| crystal | symmetry | case | theory | remark | calculated band gap [eV] | experiment |
|---|---|---|---|---|---|---|
| ZnS | P6₃mc, #186 | external pressure of 5 GPa | GGA-PBEsol | - | 2.3 | ZnS (phase not stated) at ambient pressure: band gap = 3.54 eV (bulk) |
| ordered Ge₀.₇₅Si₀.₂₅ | Pmma, #51 | - | GGA-PBEsol | - | 0.2 | - |
| HfSTe | P2₁/m, #11 | - | r²SCAN | doubtful: the gap is so narrow that the bands may be crossed or inverted | 0.0 | - |
| La₃Cu₂Cd₄ | C2/m, #12 | cell parameters taken from La₃Cu₂Zn₄ | HSE12 | - | 0.0 | - |
| La₃Pt₃InGaSn | Pm, #6 | - | MS1 | - | 0.0 | - |
| Cs₂CuMnI₅Cl | Fmm2, #42 | 120° spiral magnetic order | HSEsol | - | 1.0 | - |
| Au₂SiS₂Se | Imm2, #44 | - | HSE06 | - | 0.0 | - |
| Hg₃BiI₃ | Pm, #6 | - | LDA (VWN) | - | 0.0 | - |
| Ti₂RuNiBi₂ | I4̄2d, #122 | (001) biaxial strain, ε = -0.8% | PBE0-1/3 | - | 1.6 | - |
| Ni3S | C2/m | at 10 GPa | GGA-PBEsol | - | 0.0 | - |
| Ba₂Cu₂Cd₂Te₅ | C2/m, #12 | - | PBEsol+D3(BJ) | doubtful: it relaxed to a cell whose proportions differ from the given one's by over 8% | 0.8 | - |
| LiY2RuO6 | C2/m | at 10 GPa | r²SCAN | - | 0.8 | - |
| NbMoAl₆ | P4/mmm, #123 | -4.5% strain along [001], no Poisson relaxation | r²SCAN | - | 0.0 | - |
| BaLa2O4 | Cmcm | - | SCAN | - | 3.1 | - |
| SrHfS₃ | R3̄, #148 | - | GGA-PBEsol | - | 2.3 | - |
| Ir₃CuN | Pm3̄m, #221 | - | HSE06 | - | 0.0 | - |
| Cd₃PbS₃Se | Amm2, #38 | - | LDA | - | 0.6 | - |
| Hf₃ZrSe₃Te₅ | P3m1, #156 | - | HSE06+D3(BJ) | - | 0.0 | - |
| Cd₃Be₃SSe₅ | Cm, #8 | - | HSE06 | - | 2.5 | - |
| Ni2InCuSn4 | P-3m1 | on the lattice of Ni2PdCuSn4 | AM05 | - | 0.0 | - |
| Zn₄Cu₃ | I4/mmm, #139 | ε_[110] = +3%, uniaxial | HSE06 | - | 0.0 | - |
| CsNaOsO₄ | I4̄, #82 | ε_[001] = +2%, uniaxial | HSE06 | - | 2.4 | - |
| Li₂HgSnSSe₃ | Cm, #8 | - | PBEsol0 | - | 2.4 | - |
| Sc₅InN₆ | P4/mmm, #123 | (001) biaxial strain, ε = -1% | HSEsol | - | 1.1 | - |
| Co2Cu2NiAl5 | P-1 | - | HSE06 | - | 0.0 | - |
| SnO2 | P21/c | - | HSE06 | - | 2.0 | SnO2 (P42/mnm): band gap = 3.5 eV (approximate) |
| Hf₃Nb₃Pt₂ | Pmm2, #25 | -4.5% strain along [010], no Poisson relaxation | AM05 | - | 0.0 | - |
| Rb₂KNbO₄ | I4̄2m, #121 | - | vdW-DF2 | - | 2.8 | - |
| Ba₆MgPbO₂ | Fm3̄m, #225 | (001) biaxial strain, ε = -1% | LDA | - | 0.0 | - |
| WCo₄Rh₄ | Cm, #8 | (100) biaxial strain, ε = -1% | HSE12 | - | 0.0 | - |
| SnGeSe2 | Pm | +1.5% uniaxial strain along [010], other dimensions held | HSE06@PBE | - | 1.2 | - |
| MoW2Se3Te3 | P3m1 | at 2 GPa | HSE06 | - | 0.0 | - |